At the LAK level, trigonal WMoTe<sub>3</sub>S (#156) (remark: doubtful: it includes the strain energy of another functional's geometry) shows an excess enthalpy over a mechanical mixture of P-6m2 WMoTe<sub>4</sub> and P-6m2 WMoS<sub>4</sub> of 42.81 meV per atom.